First-principles data

1. Cd2Zn3Se5 in I-4m2: r²SCAN+D3(BJ) calculated band gap 1.4 eV
2. Pd2Sc7Te2 in Imm2, orthorhombic: optPBE-vdW density of states within about 0.4 eV of the Fermi level 1.005 states/eV per atom
3. Co2Si in Fm-3m, cubic: DFT (PBEsol) Poisson's ratio (Hill average) 0.399, longitudinal speed of sound in a polycrystal 6.207 km/s, transverse speed of sound in a polycrystal 2.546 km/s, elastic Debye temperature 376.9 K
4. W6Mo in C2/m, monoclinic: r2SCAN meta-GGA density of states within about 0.2 eV of the Fermi level 0.418 states/eV per atom
5. K2Fe2AlGaH12 in C2, -1.5% biaxial strain in the (001) plane: r2SCAN meta-GGA volume 10 Å³/atom
6. Os3O6Br5Cl in Fmm2: r²SCAN+D3(BJ) lattice constant a 5.247 Å, lattice constant b 15.72 Å, lattice constant c 14.86 Å, density 5.968 g/cm³, mean distance to the nearest neighbour 2.101 Å, shortest distance from O to its first shell of neighbours 1.853 Å
7. PtTiS2Se2 in P-3m1, trigonal, biaxial ε∥ = -2.25%, (11-20) plane: BEEF-vdW volume 22 Å³/atom
8. Cd4BeS5 in I-4, tetragonal: r2SCAN meta-GGA hole mass (harmonic mean over directions) 0.417 m_e
9. Ag3Pt2 in I4/mmm, tetragonal: r2SCAN meta-GGA (remark: without LO-TO splitting) top optical phonon 175 cm-1
10. Sn3GeO8 in Immm, orthorhombic, biaxial ε∥ = -2.4%, (001) plane: DFT (PBEsol) volume 11 Å³/atom
11. NaSbS2 in C2/m, monoclinic, biaxial ε∥ = -1.5%, (001) plane: r2SCAN meta-GGA lattice constant a 12.52 Å, lattice constant b 5.466 Å, lattice constant c 5.875 Å, density 3.809 g/cm³, mean distance to the nearest neighbour 2.580 Å, shortest distance from Sb to its first shell of neighbours 2.437 Å; vs measured: unstrained NaSbS2 (β, NaCl type, high-temperature modification, Fm-3m): density 3.54 g/cm³ (directly measured, not X-ray density)
12. RhGe4 in P3121: PET-OMat-S (machine-learned potential) shear modulus (Hill average) 45.24 GPa, Young's modulus (Hill average) 116.8 GPa, elastic constant C11 148.6 GPa, elastic constant C12 76.32 GPa, elastic constant C13 55.68 GPa, elastic constant C33 166.0 GPa
13. Ar in Fm-3m, cubic, at 4.5 GPa: revTPSS calculated band gap 9.7 eV; vs measured: Ar (solid, Fm-3m) at ambient pressure: band gap 14.17 eV (exciton absorption spectrum)
14. SnAg2S2Te in Imm2, orthorhombic: optB88-vdW volume 28 Å³/atom
15. Ir21B6Sn2 in Fm-3m, cubic: PET-MAD-S 1.6 (machine-learned potential) volume 13 Å³/atom
16. PtTa in Pm-3m, cubic: GAM density of states within about 0.2 eV of the Fermi level 1.392 states/eV per atom, mean Fermi velocity 3.884 10⁵ m/s
17. IrW5 in Cmmm, orthorhombic: SevenNet-l3i5 (machine-learned potential) (remark: without LO-TO splitting) top optical phonon 200 cm-1
18. HgZn7Se7Te in P3m1, trigonal, -1% [0001] uniaxial strain: TPSS calculated smallest direct gap 0.425 eV
19. CuAg3Se2 in Ibam, orthorhombic: DFT-LDA (remark: doubtful: it includes the strain energy of another functional's geometry) energy relative to the R32 structure 24.80 meV/atom
20. Co7Pt3 in Amm2, orthorhombic: DFT (PBEsol) net moment 1.3 μB/atom
21. Al2W2O7 in C2/m, at 2.5 GPa: OFR2 density of states within about 0.4 eV of the Fermi level 0.240 states/eV per atom
22. Mn2CuGeO6 in R3, rhombohedral: PET-OMat-S (machine-learned potential) shear modulus (Hill average) 34.35 GPa, Young's modulus (Hill average) 95.73 GPa, elastic constant C11 258.4 GPa, elastic constant C12 138.9 GPa, elastic constant C13 89.32 GPa, elastic constant C33 216.0 GPa
23. Ir2RhSe8 in P-1: r2SCAN meta-GGA density of states within about 0.4 eV of the Fermi level 0.348 states/eV per atom
24. Pt3PdSi4 in Cm, monoclinic: DFT (PBEsol) density of states within about 0.4 eV of the Fermi level 0.246 states/eV per atom, energy relative to the Pm order 1.323 meV/atom